Computed values

At the r2SCAN meta-GGA level, Sc3Ga5O12 (scandium gallium oxide) (space group P21, No. 4) shows a net magnetic moment of 0.0 μB/atom.